{"formula": "tetragonal Ga₂CuAsS₂", "sg": "I4̄m2", "xc": "r2SCAN", "κ_lat along the a axis at 300 K from the phonon Boltzmann equation in r2SCAN [W m-1 K-1]": 11.47, "phonon thermal conductivity along b at 300 K from r²SCAN Boltzmann transport calculations [W m-1 K-1]": 11.47, "r2SCAN BTE lattice thermal conductivity along c at 300 K [W m-1 K-1]": 7.45, "phonon MFP at 50% of cumulative κ_L at 300 K from the Boltzmann transport equation with r2SCAN [nm]": 147.9, "isotope-pure κ_ph at T = 300 K, averaged over directions (BTE, r2SCAN) [W m-1 K-1]": 10.20, "fractional four-phonon contribution to the inverse lifetime of heat-carrying phonons at 300 K from Boltzmann transport theory at the r2SCAN level [%]": 12.6}
{"formula": "tetragonal GaInAg₂Te₄", "sg": "I4̄", "xc": "r2SCAN", "κ_lat along the a axis at 300 K from the phonon Boltzmann equation in r2SCAN [W m-1 K-1]": 1.73, "phonon thermal conductivity along b at 300 K from r²SCAN Boltzmann transport calculations [W m-1 K-1]": 1.73, "r2SCAN BTE lattice thermal conductivity along c at 300 K [W m-1 K-1]": 1.64, "phonon MFP at 50% of cumulative κ_L at 300 K from the Boltzmann transport equation with r2SCAN [nm]": 106.4, "isotope-pure κ_ph at T = 300 K, averaged over directions (BTE, r2SCAN) [W m-1 K-1]": 1.70, "fractional four-phonon contribution to the inverse lifetime of heat-carrying phonons at 300 K from Boltzmann transport theory at the r2SCAN level [%]": 25.0}
{"formula": "rhombohedral AlGaZn₃O₆", "sg": "R3m", "xc": "r2SCAN", "κ_lat along the a axis at 300 K from the phonon Boltzmann equation in r2SCAN [W m-1 K-1]": 15.91, "phonon thermal conductivity along b at 300 K from r²SCAN Boltzmann transport calculations [W m-1 K-1]": 15.91, "r2SCAN BTE lattice thermal conductivity along c at 300 K [W m-1 K-1]": 10.15, "phonon MFP at 50% of cumulative κ_L at 300 K from the Boltzmann transport equation with r2SCAN [nm]": 37.5, "isotope-pure κ_ph at T = 300 K, averaged over directions (BTE, r2SCAN) [W m-1 K-1]": 14.46, "fractional four-phonon contribution to the inverse lifetime of heat-carrying phonons at 300 K from Boltzmann transport theory at the r2SCAN level [%]": 6.7}
{"formula": "Cu2CdSnSe3S", "sg": "Cm", "xc": "r2SCAN+rVV10", "remark": "without scattering by electrons", "κ_lat along the a axis at 300 K from the phonon Boltzmann equation in r2SCAN [W m-1 K-1]": 5.16, "phonon thermal conductivity along b at 300 K from r²SCAN Boltzmann transport calculations [W m-1 K-1]": 4.78, "r2SCAN BTE lattice thermal conductivity along c at 300 K [W m-1 K-1]": 4.62, "isotope-pure κ_ph at T = 300 K, averaged over directions (BTE, r2SCAN) [W m-1 K-1]": 4.77, "highest principal lattice thermal conductivity (LTC) at 300 K from an r2SCAN phonon BTE calculation [W m-1 K-1]": 5.16}
{"formula": "orthorhombic ThSr₃Se₇", "sg": "Imm2", "xc": "r2SCAN+rVV10", "κ_lat along the a axis at 300 K from the phonon Boltzmann equation in r2SCAN [W m-1 K-1]": 1.39, "phonon thermal conductivity along b at 300 K from r²SCAN Boltzmann transport calculations [W m-1 K-1]": 1.07, "r2SCAN BTE lattice thermal conductivity along c at 300 K [W m-1 K-1]": 1.15, "phonon MFP at 50% of cumulative κ_L at 300 K from the Boltzmann transport equation with r2SCAN [nm]": 18.3, "isotope-pure κ_ph at T = 300 K, averaged over directions (BTE, r2SCAN) [W m-1 K-1]": 1.21, "fractional four-phonon contribution to the inverse lifetime of heat-carrying phonons at 300 K from Boltzmann transport theory at the r2SCAN level [%]": 9.0}
{"formula": "theta-Al₂O₃", "xc": "r2SCAN+rVV10", "κ_lat along the a axis at 300 K from the phonon Boltzmann equation in r2SCAN [W m-1 K-1]": 29.79, "phonon thermal conductivity along b at 300 K from r²SCAN Boltzmann transport calculations [W m-1 K-1]": 53.54, "r2SCAN BTE lattice thermal conductivity along c at 300 K [W m-1 K-1]": 35.86, "phonon MFP at 50% of cumulative κ_L at 300 K from the Boltzmann transport equation with r2SCAN [nm]": 53.7, "isotope-pure κ_ph at T = 300 K, averaged over directions (BTE, r2SCAN) [W m-1 K-1]": 40.12, "fractional four-phonon contribution to the inverse lifetime of heat-carrying phonons at 300 K from Boltzmann transport theory at the r2SCAN level [%]": 3.2, "experiment": "Al2O3 (corundum, R-3c): thermal conductivity 0.3 W/(cm K) (in the basal plane, 298 K), thermal conductivity 38.9 W/(m K) (along c, 298 K)"}
{"formula": "InAlSb2", "sg": "P-4m2", "xc": "r2SCAN+rVV10", "κ_lat along the a axis at 300 K from the phonon Boltzmann equation in r2SCAN [W m-1 K-1]": 17.39, "phonon thermal conductivity along b at 300 K from r²SCAN Boltzmann transport calculations [W m-1 K-1]": 17.39, "r2SCAN BTE lattice thermal conductivity along c at 300 K [W m-1 K-1]": 13.75, "phonon MFP at 50% of cumulative κ_L at 300 K from the Boltzmann transport equation with r2SCAN [nm]": 233.4, "isotope-pure κ_ph at T = 300 K, averaged over directions (BTE, r2SCAN) [W m-1 K-1]": 16.30, "fractional four-phonon contribution to the inverse lifetime of heat-carrying phonons at 300 K from Boltzmann transport theory at the r2SCAN level [%]": 18.0}
{"formula": "Cu2BeSnTe4", "sg": "I-4", "xc": "r2SCAN+rVV10", "κ_lat along the a axis at 300 K from the phonon Boltzmann equation in r2SCAN [W m-1 K-1]": 9.84, "phonon thermal conductivity along b at 300 K from r²SCAN Boltzmann transport calculations [W m-1 K-1]": 9.84, "r2SCAN BTE lattice thermal conductivity along c at 300 K [W m-1 K-1]": 8.39, "phonon MFP at 50% of cumulative κ_L at 300 K from the Boltzmann transport equation with r2SCAN [nm]": 131.3, "isotope-pure κ_ph at T = 300 K, averaged over directions (BTE, r2SCAN) [W m-1 K-1]": 9.61, "fractional four-phonon contribution to the inverse lifetime of heat-carrying phonons at 300 K from Boltzmann transport theory at the r2SCAN level [%]": 13.8}
{"formula": "tetragonal Ga₂SiTe", "sg": "I4̄2d", "xc": "r2SCAN+rVV10", "κ_lat along the a axis at 300 K from the phonon Boltzmann equation in r2SCAN [W m-1 K-1]": 12.75, "phonon thermal conductivity along b at 300 K from r²SCAN Boltzmann transport calculations [W m-1 K-1]": 12.75, "r2SCAN BTE lattice thermal conductivity along c at 300 K [W m-1 K-1]": 11.13, "phonon MFP at 50% of cumulative κ_L at 300 K from the Boltzmann transport equation with r2SCAN [nm]": 164.6, "isotope-pure κ_ph at T = 300 K, averaged over directions (BTE, r2SCAN) [W m-1 K-1]": 12.60, "fractional four-phonon contribution to the inverse lifetime of heat-carrying phonons at 300 K from Boltzmann transport theory at the r2SCAN level [%]": 10.3}
{"formula": "CuZn2AlTe4", "sg": "I-42m", "xc": "r2SCAN", "κ_lat along the a axis at 300 K from the phonon Boltzmann equation in r2SCAN [W m-1 K-1]": 11.27, "phonon thermal conductivity along b at 300 K from r²SCAN Boltzmann transport calculations [W m-1 K-1]": 11.27, "r2SCAN BTE lattice thermal conductivity along c at 300 K [W m-1 K-1]": 11.17, "phonon MFP at 50% of cumulative κ_L at 300 K from the Boltzmann transport equation with r2SCAN [nm]": 202.7, "isotope-pure κ_ph at T = 300 K, averaged over directions (BTE, r2SCAN) [W m-1 K-1]": 11.52, "fractional four-phonon contribution to the inverse lifetime of heat-carrying phonons at 300 K from Boltzmann transport theory at the r2SCAN level [%]": 15.4}
{"formula": "rhombohedral WGd₆O₁₂", "sg": "R3̄", "xc": "r2SCAN", "remark": "without scattering by spins", "κ_lat along the a axis at 300 K from the phonon Boltzmann equation in r2SCAN [W m-1 K-1]": 3.64, "phonon thermal conductivity along b at 300 K from r²SCAN Boltzmann transport calculations [W m-1 K-1]": 3.64, "r2SCAN BTE lattice thermal conductivity along c at 300 K [W m-1 K-1]": 4.68, "isotope-pure κ_ph at T = 300 K, averaged over directions (BTE, r2SCAN) [W m-1 K-1]": 4.00, "highest principal lattice thermal conductivity (LTC) at 300 K from an r2SCAN phonon BTE calculation [W m-1 K-1]": 4.68}
{"formula": "pyrochlore Pt₂Nd₂O₇", "xc": "r2SCAN", "κ_lat along the a axis at 300 K from the phonon Boltzmann equation in r2SCAN [W m-1 K-1]": 14.77, "phonon thermal conductivity along b at 300 K from r²SCAN Boltzmann transport calculations [W m-1 K-1]": 14.77, "r2SCAN BTE lattice thermal conductivity along c at 300 K [W m-1 K-1]": 14.77, "phonon MFP at 50% of cumulative κ_L at 300 K from the Boltzmann transport equation with r2SCAN [nm]": 165.2, "isotope-pure κ_ph at T = 300 K, averaged over directions (BTE, r2SCAN) [W m-1 K-1]": 14.95, "fractional four-phonon contribution to the inverse lifetime of heat-carrying phonons at 300 K from Boltzmann transport theory at the r2SCAN level [%]": 5.0}
{"formula": "wurtzite-stannite MgCu₂SiS₄", "xc": "r2SCAN", "κ_lat along the a axis at 300 K from the phonon Boltzmann equation in r2SCAN [W m-1 K-1]": 5.38, "phonon thermal conductivity along b at 300 K from r²SCAN Boltzmann transport calculations [W m-1 K-1]": 4.15, "r2SCAN BTE lattice thermal conductivity along c at 300 K [W m-1 K-1]": 4.99, "phonon MFP at 50% of cumulative κ_L at 300 K from the Boltzmann transport equation with r2SCAN [nm]": 137.0, "isotope-pure κ_ph at T = 300 K, averaged over directions (BTE, r2SCAN) [W m-1 K-1]": 4.87, "fractional four-phonon contribution to the inverse lifetime of heat-carrying phonons at 300 K from Boltzmann transport theory at the r2SCAN level [%]": 10.9}
{"formula": "trigonal Ba₂TeCl₂", "sg": "P3̄m1", "xc": "r2SCAN", "κ_lat along the a axis at 300 K from the phonon Boltzmann equation in r2SCAN [W m-1 K-1]": 2.61, "phonon thermal conductivity along b at 300 K from r²SCAN Boltzmann transport calculations [W m-1 K-1]": 2.61, "r2SCAN BTE lattice thermal conductivity along c at 300 K [W m-1 K-1]": 2.73, "phonon MFP at 50% of cumulative κ_L at 300 K from the Boltzmann transport equation with r2SCAN [nm]": 22.3, "isotope-pure κ_ph at T = 300 K, averaged over directions (BTE, r2SCAN) [W m-1 K-1]": 2.67, "fractional four-phonon contribution to the inverse lifetime of heat-carrying phonons at 300 K from Boltzmann transport theory at the r2SCAN level [%]": 10.3}
{"formula": "Ca4RuO6", "sg": "R-3c", "xc": "r2SCAN", "remark": "without scattering by spins", "κ_lat along the a axis at 300 K from the phonon Boltzmann equation in r2SCAN [W m-1 K-1]": 4.09, "phonon thermal conductivity along b at 300 K from r²SCAN Boltzmann transport calculations [W m-1 K-1]": 4.09, "r2SCAN BTE lattice thermal conductivity along c at 300 K [W m-1 K-1]": 6.96, "isotope-pure κ_ph at T = 300 K, averaged over directions (BTE, r2SCAN) [W m-1 K-1]": 5.08, "highest principal lattice thermal conductivity (LTC) at 300 K from an r2SCAN phonon BTE calculation [W m-1 K-1]": 6.96}
{"formula": "Gd3As2Te", "sg": "P-3m1", "xc": "r2SCAN", "remark": "without scattering by electrons or spins; metallic, and in good metals electrons carry most of the heat; the lattice part leaves out scattering by electrons, so may be too high", "κ_lat along the a axis at 300 K from the phonon Boltzmann equation in r2SCAN [W m-1 K-1]": 11.93, "phonon thermal conductivity along b at 300 K from r²SCAN Boltzmann transport calculations [W m-1 K-1]": 11.93, "r2SCAN BTE lattice thermal conductivity along c at 300 K [W m-1 K-1]": 11.15, "isotope-pure κ_ph at T = 300 K, averaged over directions (BTE, r2SCAN) [W m-1 K-1]": 12.19, "highest principal lattice thermal conductivity (LTC) at 300 K from an r2SCAN phonon BTE calculation [W m-1 K-1]": 11.93}
{"formula": "kesterite SnZnCuAgSe₄", "xc": "r2SCAN", "κ_lat along the a axis at 300 K from the phonon Boltzmann equation in r2SCAN [W m-1 K-1]": 2.17, "phonon thermal conductivity along b at 300 K from r²SCAN Boltzmann transport calculations [W m-1 K-1]": 2.17, "r2SCAN BTE lattice thermal conductivity along c at 300 K [W m-1 K-1]": 2.14, "phonon MFP at 50% of cumulative κ_L at 300 K from the Boltzmann transport equation with r2SCAN [nm]": 94.0, "isotope-pure κ_ph at T = 300 K, averaged over directions (BTE, r2SCAN) [W m-1 K-1]": 2.18, "fractional four-phonon contribution to the inverse lifetime of heat-carrying phonons at 300 K from Boltzmann transport theory at the r2SCAN level [%]": 26.3}
{"formula": "monoclinic IrLiK₃O₄", "sg": "C2/c", "xc": "r2SCAN", "remark": "without scattering by spins", "κ_lat along the a axis at 300 K from the phonon Boltzmann equation in r2SCAN [W m-1 K-1]": 1.96, "phonon thermal conductivity along b at 300 K from r²SCAN Boltzmann transport calculations [W m-1 K-1]": 1.05, "r2SCAN BTE lattice thermal conductivity along c at 300 K [W m-1 K-1]": 1.52, "isotope-pure κ_ph at T = 300 K, averaged over directions (BTE, r2SCAN) [W m-1 K-1]": 1.57, "highest principal lattice thermal conductivity (LTC) at 300 K from an r2SCAN phonon BTE calculation [W m-1 K-1]": 2.19}
{"formula": "GeSiTe3", "sg": "P-31m", "xc": "r2SCAN+D4", "remark": "without scattering by electrons; metallic, and in good metals electrons carry most of the heat; the lattice part leaves out scattering by electrons, so may be too high", "κ_lat along the a axis at 300 K from the phonon Boltzmann equation in r2SCAN [W m-1 K-1]": 2.95, "phonon thermal conductivity along b at 300 K from r²SCAN Boltzmann transport calculations [W m-1 K-1]": 2.95, "r2SCAN BTE lattice thermal conductivity along c at 300 K [W m-1 K-1]": 0.89, "isotope-pure κ_ph at T = 300 K, averaged over directions (BTE, r2SCAN) [W m-1 K-1]": 2.29, "highest principal lattice thermal conductivity (LTC) at 300 K from an r2SCAN phonon BTE calculation [W m-1 K-1]": 2.95}
{"formula": "chalcopyrite GaAgTe₂", "xc": "r2SCAN", "κ_lat along the a axis at 300 K from the phonon Boltzmann equation in r2SCAN [W m-1 K-1]": 1.74, "phonon thermal conductivity along b at 300 K from r²SCAN Boltzmann transport calculations [W m-1 K-1]": 1.74, "r2SCAN BTE lattice thermal conductivity along c at 300 K [W m-1 K-1]": 1.75, "phonon MFP at 50% of cumulative κ_L at 300 K from the Boltzmann transport equation with r2SCAN [nm]": 72.9, "isotope-pure κ_ph at T = 300 K, averaged over directions (BTE, r2SCAN) [W m-1 K-1]": 1.75, "fractional four-phonon contribution to the inverse lifetime of heat-carrying phonons at 300 K from Boltzmann transport theory at the r2SCAN level [%]": 23.1, "experiment": "thermal conductivity 1 W/(m K) (chalcopyrite, 300 K)"}
{"formula": "chalcopyrite SnZnAs₂", "sg": "I4̄2d", "xc": "r2SCAN+rVV10", "κ_lat along the a axis at 300 K from the phonon Boltzmann equation in r2SCAN [W m-1 K-1]": 17.69, "phonon thermal conductivity along b at 300 K from r²SCAN Boltzmann transport calculations [W m-1 K-1]": 17.69, "r2SCAN BTE lattice thermal conductivity along c at 300 K [W m-1 K-1]": 18.68, "phonon MFP at 50% of cumulative κ_L at 300 K from the Boltzmann transport equation with r2SCAN [nm]": 249.9, "isotope-pure κ_ph at T = 300 K, averaged over directions (BTE, r2SCAN) [W m-1 K-1]": 18.51, "fractional four-phonon contribution to the inverse lifetime of heat-carrying phonons at 300 K from Boltzmann transport theory at the r2SCAN level [%]": 11.9, "experiment": "thermal conductivity 7.4 W/(m K) (298 K), thermal conductivity 15 W/(m K) (chalcopyrite, 300 K)"}
{"formula": "tetragonal ordered ZnSe₀.₂S₀.₈", "sg": "I4̄m2", "xc": "r2SCAN", "κ_lat along the a axis at 300 K from the phonon Boltzmann equation in r2SCAN [W m-1 K-1]": 19.69, "phonon thermal conductivity along b at 300 K from r²SCAN Boltzmann transport calculations [W m-1 K-1]": 19.69, "r2SCAN BTE lattice thermal conductivity along c at 300 K [W m-1 K-1]": 14.83, "phonon MFP at 50% of cumulative κ_L at 300 K from the Boltzmann transport equation with r2SCAN [nm]": 240.1, "isotope-pure κ_ph at T = 300 K, averaged over directions (BTE, r2SCAN) [W m-1 K-1]": 18.98, "fractional four-phonon contribution to the inverse lifetime of heat-carrying phonons at 300 K from Boltzmann transport theory at the r2SCAN level [%]": 15.0}
{"formula": "trigonal SnLuSbO₆", "sg": "P312", "xc": "r2SCAN", "κ_lat along the a axis at 300 K from the phonon Boltzmann equation in r2SCAN [W m-1 K-1]": 15.34, "phonon thermal conductivity along b at 300 K from r²SCAN Boltzmann transport calculations [W m-1 K-1]": 15.34, "r2SCAN BTE lattice thermal conductivity along c at 300 K [W m-1 K-1]": 12.86, "phonon MFP at 50% of cumulative κ_L at 300 K from the Boltzmann transport equation with r2SCAN [nm]": 77.1, "isotope-pure κ_ph at T = 300 K, averaged over directions (BTE, r2SCAN) [W m-1 K-1]": 14.64, "fractional four-phonon contribution to the inverse lifetime of heat-carrying phonons at 300 K from Boltzmann transport theory at the r2SCAN level [%]": 3.3}
{"formula": "ScGeTe4", "sg": "Cmc21", "xc": "r2SCAN+D4", "remark": "without scattering by electrons; metallic, and in good metals electrons carry most of the heat; the lattice part leaves out scattering by electrons, so may be too high", "κ_lat along the a axis at 300 K from the phonon Boltzmann equation in r2SCAN [W m-1 K-1]": 3.25, "phonon thermal conductivity along b at 300 K from r²SCAN Boltzmann transport calculations [W m-1 K-1]": 0.47, "r2SCAN BTE lattice thermal conductivity along c at 300 K [W m-1 K-1]": 1.02, "isotope-pure κ_ph at T = 300 K, averaged over directions (BTE, r2SCAN) [W m-1 K-1]": 1.60, "highest principal lattice thermal conductivity (LTC) at 300 K from an r2SCAN phonon BTE calculation [W m-1 K-1]": 3.25}